Relaxed structures from a DFT study of Sb on Ir's site at the 1/2⟨110⟩ edge dislocation in Ir (Fm-3m)

They can include metastable forms and reference structures, such as a clean host or a free molecule. Learned potentials proposed many of the starting structures, and made any amorphous part.

The defect in the dipole's cell (Ir743Sb), relaxed in PBEsol with the first 502 atoms held:
744
Lattice="42.242 0 0 0.0701 26.5451 2.3458 0 0 9.383" pbc="T T T"
Ir 19.674 1.133 0.743
Ir 16.853 1.278 0.72
Ir 14.026 1.4 0.69
Ir 28.224 7.383 0.734
Ir 30.926 7.353 0.733
Ir 33.63 7.372 0.733
Ir 36.332 7.435 0.734
Ir 25.526 7.457 0.736
Ir 39.026 7.532 0.736
Ir 22.84 7.565 0.741
Ir 41.702 7.654 0.747
Ir 30.897 0.72 0.81
Ir 33.708 0.748 0.805
Ir 28.086 0.762 0.802
Ir 36.507 0.834 0.788
Ir 25.286 0.861 0.784
Ir 22.484 0.992 0.763
Ir 39.303 0.955 0.769
Ir 42.103 1.085 0.75
Ir 20.177 7.7 0.76
Ir 2.107 7.796 0.775
Ir 17.555 7.863 0.803
Ir 4.707 7.96 0.83
Ir 7.276 8.044 0.896
Ir 9.841 8.022 0.949
Ir 12.414 8.031 0.931
Ir 14.977 8.009 0.867
Ir 6.8 3.602 1.431
Ir 9.733 3.622 1.377
Ir 12.665 3.618 1.392
Ir 26.747 3.003 1.547
Ir 23.969 3.109 1.533
Ir 37.836 3.08 1.538
Ir 21.181 3.238 1.515
Ir 40.616 3.198 1.523
Ir 1.162 3.329 1.503
Ir 18.383 3.382 1.49
Ir 3.962 3.468 1.474
Ir 15.565 3.534 1.456
Ir 26.924 9.634 1.507
Ir 29.598 9.582 1.502
Ir 32.273 9.576 1.502
Ir 34.949 9.616 1.505
Ir 24.257 9.728 1.515
Ir 37.622 9.698 1.511
Ir 40.283 9.813 1.522
Ir 0.686 9.95 1.541
Ir 21.604 9.854 1.529
Ir 32.251 16.246 1.454
Ir 27.051 16.293 1.478
Ir 29.657 16.252 1.456
Ir 34.857 16.272 1.474
Ir 24.436 16.409 1.514
Ir 37.472 16.372 1.509
Ir 21.813 16.566 1.547
Ir 29.52 2.937 1.554
Ir 32.292 2.931 1.555
Ir 35.063 2.984 1.55
Ir 18.97 10.005 1.554
Ir 13.737 10.248 1.623
Ir 16.351 10.158 1.589
Ir 19.172 16.71 1.567
Ir 8.284 5.759 2.011
Ir 11.192 5.761 1.983
Ir 14.15 5.728 2.069
Ir 30.959 18.503 2.138
Ir 17.116 5.632 2.23
Ir 5.264 5.703 2.182
Ir 25.824 18.547 2.247
Ir 28.391 18.484 2.179
Ir 33.528 18.474 2.174
Ir 36.094 18.517 2.24
Ir 30.916 5.138 2.314
Ir 25.435 5.249 2.306
Ir 28.178 5.171 2.312
Ir 33.652 5.159 2.313
Ir 36.393 5.227 2.308
Ir 39.138 5.327 2.3
Ir 22.684 5.359 2.296
Ir 41.892 5.447 2.288
Ir 19.923 5.49 2.277
Ir 2.424 5.579 2.26
Ir 28.289 11.823 2.272
Ir 30.942 11.795 2.265
Ir 33.597 11.81 2.27
Ir 25.635 11.898 2.285
Ir 36.253 11.873 2.282
Ir 22.99 12.017 2.301
Ir 38.904 11.98 2.296
Ir 20.355 12.164 2.323
Ir 23.235 18.714 2.306
Ir 20.597 18.867 2.339
Ir 21.048 25.434 2.341
Ir 18.241 25.573 2.321
Ir 17.726 12.317 2.352
Ir 29.523 25.076 2.418
Ir 32.396 25.071 2.42
Ir 35.229 25.132 2.395
Ir 26.69 25.154 2.39
Ir 23.864 25.29 2.364
Ir 38.052 25.254 2.368
Ir 29.635 14.025 3.025
Ir 32.262 14.019 3.023
Ir 27.004 14.073 3.048
Ir 34.894 14.053 3.044
Ir 26.686 0.806 3.139
Ir 35.109 0.785 3.143
Ir 23.885 0.924 3.119
Ir 37.904 0.892 3.124
Ir 40.702 1.019 3.105
Ir 21.08 1.062 3.099
Ir 18.266 1.205 3.077
Ir 15.44 1.345 3.052
Ir 26.874 7.415 3.08
Ir 29.575 7.362 3.079
Ir 32.278 7.357 3.079
Ir 34.981 7.399 3.079
Ir 24.181 7.507 3.083
Ir 37.68 7.48 3.08
Ir 21.505 7.63 3.094
Ir 40.367 7.59 3.086
Ir 0.788 7.722 3.104
Ir 18.86 7.777 3.123
Ir 3.413 7.877 3.145
Ir 37.529 14.145 3.074
Ir 24.372 14.179 3.08
Ir 21.742 14.33 3.109
Ir 19.109 14.479 3.132
Ir 19.435 21.139 3.143
Ir 29.49 0.733 3.153
Ir 32.305 0.725 3.155
Ir 16.264 7.949 3.179
Ir 5.994 8.019 3.209
Ir 13.695 8.034 3.247
Ir 36.879 20.834 3.233
Ir 25.017 20.865 3.222
Ir 22.2 21.005 3.166
Ir 8.557 8.041 3.273
Ir 11.129 8.018 3.297
Ir 28.017 20.781 3.396
Ir 33.872 20.767 3.407
Ir 30.95 20.757 3.455
Ir 8.262 3.624 3.741
Ir 11.193 3.619 3.722
Ir 19.783 3.308 3.849
Ir 2.56 3.398 3.836
Ir 5.374 3.54 3.803
Ir 16.979 3.456 3.82
Ir 14.134 3.597 3.773
Ir 28.261 9.602 3.85
Ir 30.936 9.573 3.847
Ir 33.611 9.59 3.849
Ir 30.954 16.247 3.798
Ir 25.744 16.341 3.842
Ir 28.356 16.264 3.81
Ir 33.552 16.252 3.807
Ir 36.164 16.313 3.837
Ir 30.906 2.926 3.9
Ir 28.134 2.964 3.897
Ir 33.677 2.951 3.899
Ir 36.449 3.028 3.89
Ir 25.36 3.052 3.886
Ir 39.225 3.137 3.877
Ir 22.576 3.172 3.871
Ir 42.009 3.262 3.859
Ir 25.59 9.676 3.856
Ir 36.286 9.652 3.853
Ir 22.928 9.787 3.867
Ir 38.954 9.752 3.861
Ir 20.285 9.927 3.886
Ir 41.608 9.879 3.876
Ir 17.659 10.085 3.916
Ir 38.783 16.446 3.872
Ir 23.126 16.487 3.878
Ir 20.495 16.641 3.904
Ir 17.845 16.773 3.92
Ir 20.944 23.258 3.926
Ir 18.154 23.39 3.906
Ir 15.043 10.213 3.953
Ir 35.338 22.936 3.996
Ir 26.57 22.961 3.989
Ir 23.743 23.113 3.952
Ir 38.165 23.075 3.957
Ir 29.488 22.9 4.053
Ir 32.415 22.896 4.056
Ir 9.744 5.763 4.33
Ir 6.777 5.737 4.43
Ir 12.648 5.752 4.35
Ir 15.676 5.691 4.517
Ir 29.673 18.494 4.498
Ir 32.246 18.492 4.493
Ir 24.061 5.301 4.647
Ir 37.765 5.274 4.65
Ir 21.305 5.423 4.634
Ir 40.514 5.385 4.641
Ir 1.031 5.513 4.623
Ir 3.833 5.646 4.58
Ir 18.526 5.561 4.604
Ir 29.616 11.803 4.613
Ir 32.269 11.797 4.612
Ir 34.925 11.836 4.621
Ir 26.962 11.855 4.624
Ir 37.58 11.921 4.634
Ir 24.311 11.953 4.638
Ir 27.109 18.498 4.558
Ir 34.81 18.48 4.551
Ir 24.535 18.626 4.624
Ir 37.382 18.587 4.618
Ir 29.547 5.148 4.66
Ir 32.284 5.142 4.66
Ir 26.807 5.205 4.655
Ir 35.022 5.188 4.657
Ir 40.225 12.045 4.651
Ir 21.671 12.089 4.657
Ir 19.04 12.241 4.683
Ir 16.41 12.382 4.713
Ir 21.922 18.794 4.672
Ir 19.265 18.933 4.693
Ir 25.277 25.217 4.721
Ir 36.641 25.188 4.726
Ir 39.46 25.323 4.703
Ir 22.454 25.363 4.698
Ir 19.644 25.504 4.677
Ir 16.84 25.638 4.656
Ir 28.104 25.104 4.752
Ir 30.959 25.069 4.769
Ir 33.817 25.09 4.755
Ir 19.675 1.132 5.434
Ir 42.103 1.085 5.442
Ir 16.853 1.279 5.411
Ir 14.027 1.4 5.381
Ir 28.224 7.383 5.425
Ir 30.926 7.353 5.424
Ir 33.63 7.372 5.425
Ir 36.332 7.435 5.425
Ir 25.526 7.457 5.427
Ir 39.026 7.532 5.428
Ir 22.84 7.565 5.433
Ir 41.702 7.653 5.439
Ir 28.32 14.043 5.38
Ir 30.949 14.017 5.367
Ir 33.577 14.03 5.377
Ir 25.687 14.118 5.41
Ir 36.212 14.091 5.404
Ir 38.845 14.211 5.434
Ir 23.057 14.252 5.441
Ir 30.897 0.719 5.501
Ir 33.708 0.748 5.496
Ir 28.086 0.762 5.494
Ir 36.507 0.834 5.479
Ir 25.286 0.861 5.475
Ir 22.484 0.992 5.455
Ir 39.303 0.955 5.46
Ir 20.177 7.7 5.451
Ir 2.107 7.796 5.467
Ir 17.555 7.863 5.494
Ir 4.706 7.96 5.521
Ir 20.427 14.406 5.467
Ir 17.789 14.546 5.487
Ir 23.603 20.935 5.532
Ir 38.296 20.897 5.538
Ir 20.814 21.075 5.497
Ir 18.057 21.2 5.483
Ir 7.276 8.044 5.588
Ir 9.841 8.022 5.641
Ir 12.414 8.031 5.622
Ir 14.977 8.009 5.559
Ir 26.485 20.814 5.643
Ir 35.393 20.793 5.664
Ir 29.5 20.763 5.789
Ir 32.4 20.757 5.793
Ir 15.564 3.534 6.148
Ir 6.8 3.602 6.122
Ir 9.733 3.622 6.068
Ir 12.665 3.618 6.084
Ir 32.252 16.246 6.146
Ir 29.657 16.252 6.147
Ir 29.52 2.937 6.245
Ir 32.292 2.931 6.246
Ir 26.747 3.003 6.238
Ir 35.063 2.984 6.241
Ir 23.969 3.109 6.225
Ir 37.836 3.08 6.229
Ir 21.181 3.238 6.207
Ir 40.616 3.198 6.214
Ir 1.162 3.329 6.194
Ir 18.384 3.381 6.181
Ir 3.962 3.468 6.166
Ir 26.924 9.634 6.198
Ir 29.598 9.582 6.194
Ir 32.273 9.576 6.193
Ir 34.949 9.616 6.197
Ir 24.257 9.728 6.206
Ir 37.622 9.698 6.203
Ir 40.283 9.813 6.213
Ir 0.686 9.95 6.232
Ir 21.604 9.854 6.221
Ir 18.97 10.005 6.245
Ir 27.051 16.293 6.17
Ir 34.857 16.272 6.165
Ir 24.436 16.409 6.206
Ir 37.472 16.372 6.201
Ir 21.813 16.566 6.238
Ir 13.737 10.248 6.314
Ir 16.351 10.158 6.28
Ir 19.172 16.71 6.259
Ir 25.15 23.037 6.315
Ir 36.757 23.004 6.319
Ir 22.343 23.187 6.283
Ir 19.548 23.326 6.261
Ir 28.011 22.911 6.367
Ir 30.954 22.9 6.408
Ir 33.889 22.899 6.375
Ir 8.284 5.759 6.702
Ir 11.192 5.761 6.675
Ir 14.15 5.728 6.76
Ir 30.959 18.503 6.829
Ir 17.116 5.632 6.922
Ir 5.264 5.703 6.873
Ir 25.824 18.547 6.938
Ir 28.391 18.484 6.871
Ir 33.528 18.475 6.865
Ir 36.094 18.518 6.931
Ir 30.916 5.138 7.006
Ir 25.435 5.249 6.998
Ir 28.178 5.17 7.004
Ir 33.652 5.159 7.005
Ir 36.393 5.227 7
Ir 39.138 5.327 6.992
Ir 22.684 5.359 6.987
Ir 41.892 5.447 6.98
Ir 19.923 5.49 6.968
Ir 2.424 5.579 6.952
Ir 28.289 11.823 6.963
Ir 30.942 11.795 6.957
Ir 33.597 11.81 6.962
Ir 25.635 11.898 6.976
Ir 36.253 11.873 6.973
Ir 22.99 12.017 6.993
Ir 38.904 11.98 6.988
Ir 20.355 12.164 7.015
Ir 17.726 12.317 7.043
Ir 23.235 18.714 6.997
Ir 20.597 18.867 7.031
Ir 21.048 25.434 7.033
Ir 18.241 25.573 7.013
Ir 29.523 25.076 7.109
Ir 32.396 25.071 7.111
Ir 35.229 25.132 7.087
Ir 26.691 25.154 7.082
Ir 23.864 25.29 7.055
Ir 38.052 25.254 7.06
Ir 15.44 1.345 7.743
Ir 29.635 14.025 7.717
Ir 32.262 14.019 7.715
Ir 27.004 14.073 7.74
Ir 34.894 14.053 7.735
Ir 29.49 0.733 7.845
Ir 32.305 0.726 7.846
Ir 26.686 0.806 7.831
Ir 35.109 0.785 7.834
Ir 23.885 0.924 7.811
Ir 37.904 0.892 7.816
Ir 40.702 1.019 7.797
Ir 21.08 1.062 7.791
Ir 18.266 1.205 7.769
Ir 26.874 7.415 7.772
Ir 29.575 7.362 7.77
Ir 32.278 7.357 7.77
Ir 34.981 7.399 7.771
Ir 24.181 7.507 7.775
Ir 37.68 7.48 7.772
Ir 21.505 7.63 7.786
Ir 40.367 7.59 7.777
Ir 0.788 7.722 7.796
Ir 18.86 7.777 7.815
Ir 3.413 7.877 7.837
Ir 37.529 14.145 7.766
Ir 24.372 14.179 7.771
Ir 21.742 14.33 7.801
Ir 19.109 14.479 7.824
Ir 19.435 21.139 7.835
Ir 16.264 7.949 7.87
Ir 5.994 8.019 7.9
Ir 13.695 8.034 7.938
Ir 36.879 20.834 7.925
Ir 25.017 20.865 7.913
Ir 22.2 21.005 7.857
Ir 8.558 8.041 7.964
Ir 11.129 8.018 7.988
Ir 28.017 20.781 8.088
Ir 30.95 20.757 8.147
Ir 33.872 20.767 8.099
Ir 8.262 3.625 8.433
Ir 11.194 3.619 8.413
Ir 19.783 3.308 8.541
Ir 2.56 3.398 8.527
Ir 5.374 3.54 8.494
Ir 16.979 3.456 8.511
Ir 14.134 3.597 8.465
Ir 28.261 9.602 8.542
Ir 30.935 9.573 8.539
Ir 33.611 9.59 8.54
Ir 25.59 9.676 8.547
Ir 36.286 9.652 8.545
Ir 30.954 16.247 8.49
Ir 25.744 16.341 8.533
Ir 28.356 16.264 8.501
Ir 33.552 16.252 8.499
Ir 36.164 16.312 8.528
Ir 30.906 2.926 8.592
Ir 28.134 2.964 8.589
Ir 33.677 2.951 8.591
Ir 36.449 3.028 8.582
Ir 25.359 3.052 8.578
Ir 39.225 3.137 8.568
Ir 22.576 3.172 8.562
Ir 42.009 3.262 8.551
Ir 22.928 9.787 8.558
Ir 38.954 9.752 8.553
Ir 20.285 9.927 8.577
Ir 41.608 9.879 8.567
Ir 17.659 10.085 8.608
Ir 15.043 10.213 8.644
Ir 38.783 16.446 8.564
Ir 23.126 16.487 8.569
Ir 20.495 16.641 8.596
Ir 17.845 16.773 8.612
Ir 23.743 23.113 8.644
Ir 38.165 23.075 8.649
Ir 20.944 23.258 8.617
Ir 18.154 23.39 8.598
Ir 29.487 22.9 8.744
Ir 32.415 22.896 8.747
Ir 35.338 22.936 8.687
Ir 26.57 22.961 8.68
Ir 9.744 5.764 9.022
Ir 12.648 5.752 9.041
Ir 6.776 5.737 9.122
Ir 15.676 5.691 9.209
Ir 27.109 18.498 9.25
Ir 29.673 18.494 9.189
Ir 32.246 18.492 9.185
Ir 34.81 18.48 9.243
Ir 26.807 5.205 9.347
Ir 35.022 5.188 9.348
Ir 24.061 5.301 9.339
Ir 37.765 5.274 9.342
Ir 21.305 5.423 9.326
Ir 40.515 5.385 9.332
Ir 1.031 5.513 9.315
Ir 3.833 5.646 9.271
Ir 18.526 5.561 9.295
Ir 29.616 11.803 9.304
Ir 32.269 11.797 9.303
Ir 34.925 11.836 9.313
Ir 26.962 11.855 9.315
Ir 37.58 11.921 9.326
Ir 24.311 11.953 9.33
Ir 40.225 12.045 9.342
Ir 21.671 12.089 9.349
Ir 24.535 18.626 9.316
Ir 37.382 18.586 9.31
Ir 16.84 25.638 9.348
Ir 29.547 5.148 9.351
Ir 32.284 5.142 9.352
Ir 19.04 12.241 9.374
Ir 16.41 12.382 9.404
Ir 21.922 18.794 9.363
Ir 19.265 18.933 9.385
Ir 28.104 25.105 9.444
Ir 33.817 25.09 9.447
Ir 25.277 25.217 9.413
Ir 36.641 25.188 9.417
Ir 39.46 25.323 9.395
Ir 22.454 25.363 9.389
Ir 19.644 25.504 9.369
Ir 30.959 25.069 9.461
Ir 28.32 14.043 10.071
Ir 30.949 14.017 10.059
Ir 33.577 14.03 10.068
Ir 25.687 14.118 10.101
Ir 36.212 14.091 10.096
Ir 38.845 14.211 10.126
Ir 23.057 14.252 10.132
Ir 20.427 14.406 10.159
Ir 17.789 14.546 10.179
Ir 23.603 20.935 10.224
Ir 38.296 20.897 10.23
Ir 20.814 21.075 10.189
Ir 18.057 21.2 10.175
Ir 26.485 20.814 10.335
Ir 35.392 20.793 10.356
Ir 29.5 20.763 10.481
Ir 32.401 20.757 10.484
Ir 25.15 23.037 11.006
Ir 36.757 23.004 11.011
Ir 22.343 23.187 10.975
Ir 19.548 23.326 10.952
Ir 28.011 22.911 11.059
Ir 30.954 22.9 11.099
Ir 33.889 22.899 11.067
Ir 2.665 1.223 0.731
Ir 5.488 1.355 0.706
Ir 8.315 1.442 0.677
Ir 11.184 1.452 0.668
Ir 40.093 16.521 1.542
Ir 3.312 10.098 1.57
Ir 5.931 10.22 1.607
Ir 8.541 10.268 1.633
Ir 11.138 10.269 1.638
Ir 0.486 16.66 1.563
Ir 3.14 16.781 1.576
Ir 5.797 16.84 1.577
Ir 16.516 16.827 1.579
Ir 8.51 16.903 1.582
Ir 11.177 16.941 1.589
Ir 13.849 16.905 1.585
Ir 41.544 12.114 2.315
Ir 1.935 12.258 2.34
Ir 38.68 18.671 2.3
Ir 41.314 18.821 2.337
Ir 40.863 25.39 2.347
Ir 1.421 25.524 2.328
Ir 4.218 25.654 2.307
Ir 15.442 25.697 2.3
Ir 7.017 25.753 2.289
Ir 12.641 25.781 2.283
Ir 4.568 12.388 2.37
Ir 15.095 12.432 2.384
Ir 7.204 12.472 2.4
Ir 9.836 12.496 2.417
Ir 12.463 12.488 2.41
Ir 1.72 18.949 2.352
Ir 17.926 18.993 2.352
Ir 4.385 19.052 2.355
Sb 7.13 19.144 2.358
Ir 15.233 19.091 2.356
Ir 9.877 19.169 2.358
Ir 12.555 19.151 2.357
Ir 6.9 1.406 3.037
Ir 12.61 1.437 3.022
Ir 9.745 1.453 3.014
Ir 1.264 1.152 3.086
Ir 4.074 1.291 3.065
Ir 40.16 14.283 3.102
Ir 0.552 14.428 3.126
Ir 3.194 14.559 3.144
Ir 16.466 14.604 3.149
Ir 0.22 21.096 3.147
Ir 2.97 21.214 3.135
Ir 5.699 21.344 3.138
Ir 13.945 21.342 3.126
Ir 16.685 21.254 3.132
Ir 8.492 21.412 3.133
Ir 11.21 21.385 3.122
Ir 5.846 14.65 3.16
Ir 8.506 14.706 3.17
Ir 11.16 14.722 3.171
Ir 13.814 14.687 3.163
Ir 39.697 20.964 3.17
Ir 2.001 10.023 3.9
Ir 4.622 10.168 3.935
Ir 41.41 16.593 3.9
Ir 1.815 16.728 3.916
Ir 4.481 16.837 3.926
Ir 9.831 16.946 3.934
Ir 12.51 16.933 3.932
Ir 15.182 16.872 3.929
Ir 40.96 23.214 3.931
Ir 1.5 23.345 3.912
Ir 4.27 23.476 3.901
Ir 15.377 23.502 3.892
Ir 7.058 23.559 3.884
Ir 9.847 23.614 3.886
Ir 12.609 23.579 3.883
Ir 7.238 10.254 3.968
Ir 9.84 10.272 3.984
Ir 12.435 10.264 3.979
Ir 7.154 16.874 3.959
Ir 5.619 25.711 4.644
Ir 14.044 25.747 4.637
Ir 8.418 25.789 4.629
Ir 11.232 25.798 4.625
Ir 0.619 12.187 4.672
Ir 3.251 12.331 4.7
Ir 5.885 12.437 4.731
Ir 13.778 12.468 4.744
Ir 39.988 18.75 4.668
Ir 0.394 18.888 4.695
Ir 3.075 19.007 4.708
Ir 16.585 19.046 4.7
Ir 5.757 19.095 4.736
Ir 13.893 19.127 4.705
Ir 8.502 19.155 4.736
Ir 11.19 19.167 4.71
Ir 42.262 25.459 4.684
Ir 2.823 25.586 4.663
Ir 8.522 12.489 4.756
Ir 11.149 12.5 4.761
Ir 2.667 1.221 5.422
Ir 5.489 1.355 5.396
Ir 8.314 1.442 5.367
Ir 11.182 1.451 5.36
Ir 41.477 14.357 5.46
Ir 1.872 14.496 5.481
Ir 4.52 14.614 5.498
Ir 7.176 14.674 5.523
Ir 9.832 14.723 5.518
Ir 12.487 14.71 5.514
Ir 15.14 14.651 5.502
Ir 41.085 21.03 5.501
Ir 1.599 21.156 5.485
Ir 4.343 21.269 5.476
Ir 7.095 21.345 5.467
Ir 15.313 21.302 5.474
Ir 9.841 21.388 5.468
Ir 12.574 21.368 5.468
Ir 40.094 16.521 6.233
Ir 5.669 23.512 6.23
Ir 13.991 23.545 6.232
Ir 16.765 23.45 6.244
Ir 8.448 23.582 6.222
Ir 11.222 23.596 6.231
Ir 3.313 10.099 6.262
Ir 5.931 10.22 6.3
Ir 8.541 10.268 6.325
Ir 11.137 10.271 6.33
Ir 0.489 16.663 6.255
Ir 3.144 16.784 6.268
Ir 16.515 16.827 6.271
Ir 5.816 16.877 6.284
Ir 8.496 16.933 6.288
Ir 11.173 16.942 6.28
Ir 13.847 16.907 6.277
Ir 39.564 23.146 6.288
Ir 0.112 23.281 6.266
Ir 2.891 23.406 6.252
Ir 41.544 12.114 7.006
Ir 1.935 12.258 7.031
Ir 38.678 18.672 6.992
Ir 41.308 18.822 7.029
Ir 1.728 18.95 7.044
Ir 17.928 18.993 7.044
Ir 4.405 19.055 7.047
Ir 7.128 19.132 7.049
Ir 15.239 19.091 7.047
Ir 9.855 19.167 7.05
Ir 12.546 19.152 7.049
Ir 40.862 25.39 7.039
Ir 1.421 25.525 7.02
Ir 4.219 25.652 7
Ir 7.017 25.749 6.983
Ir 15.442 25.697 6.992
Ir 9.826 25.803 6.972
Ir 12.641 25.782 6.976
Ir 4.567 12.391 7.06
Ir 15.095 12.433 7.075
Ir 7.204 12.476 7.088
Ir 9.836 12.499 7.107
Ir 12.463 12.488 7.101
Ir 6.901 1.407 7.727
Ir 12.612 1.438 7.713
Ir 9.742 1.453 7.705
Ir 1.262 1.153 7.778
Ir 4.077 1.291 7.756
Ir 40.16 14.284 7.794
Ir 0.552 14.428 7.816
Ir 3.193 14.558 7.833
Ir 16.466 14.604 7.84
Ir 0.223 21.095 7.838
Ir 2.974 21.214 7.828
Ir 5.721 21.311 7.811
Ir 13.942 21.34 7.817
Ir 16.684 21.254 7.824
Ir 8.467 21.373 7.807
Ir 11.206 21.384 7.815
Ir 5.846 14.657 7.855
Ir 8.507 14.712 7.865
Ir 11.162 14.722 7.861
Ir 13.815 14.686 7.854
Ir 39.699 20.964 7.861
Ir 2.002 10.025 8.592
Ir 4.622 10.167 8.626
Ir 41.41 16.593 8.591
Ir 1.814 16.727 8.61
Ir 4.475 16.831 8.619
Ir 7.155 16.914 8.628
Ir 9.838 16.94 8.627
Ir 12.511 16.931 8.626
Ir 15.182 16.872 8.62
Ir 40.961 23.214 8.622
Ir 1.504 23.344 8.603
Ir 4.285 23.461 8.587
Ir 15.376 23.502 8.583
Ir 7.059 23.568 8.562
Ir 9.832 23.596 8.571
Ir 12.605 23.577 8.575
Ir 7.238 10.256 8.657
Ir 9.841 10.271 8.676
Ir 12.435 10.266 8.67
Ir 5.616 25.71 9.336
Ir 14.042 25.746 9.328
Ir 8.421 25.788 9.319
Ir 11.234 25.8 9.318
Ir 0.619 12.185 9.363
Ir 3.253 12.334 9.392
Ir 5.887 12.435 9.422
Ir 8.52 12.486 9.447
Ir 13.779 12.466 9.435
Ir 39.987 18.75 9.359
Ir 0.394 18.888 9.381
Ir 3.075 19.004 9.386
Ir 16.585 19.046 9.392
Ir 5.756 19.097 9.362
Ir 13.893 19.127 9.392
Ir 8.501 19.157 9.361
Ir 11.19 19.165 9.388
Ir 42.264 25.458 9.375
Ir 2.821 25.588 9.356
Ir 11.148 12.503 9.454
Ir 7.096 21.385 10.133
Ir 41.476 14.356 10.151
Ir 1.868 14.494 10.172
Ir 4.511 14.596 10.184
Ir 7.177 14.684 10.202
Ir 9.84 14.706 10.206
Ir 12.49 14.709 10.205
Ir 15.141 14.651 10.193
Ir 41.086 21.03 10.192
Ir 1.599 21.155 10.179
Ir 4.351 21.264 10.169
Ir 15.313 21.302 10.165
Ir 9.834 21.383 10.159
Ir 12.573 21.366 10.162
Ir 2.895 23.405 10.94
Ir 16.765 23.45 10.936
Ir 5.67 23.517 10.926
Ir 13.991 23.545 10.923
Ir 8.447 23.589 10.917
Ir 11.218 23.595 10.919
Ir 39.564 23.146 10.98
Ir 0.113 23.28 10.957
Ir 9.826 25.806 11.662
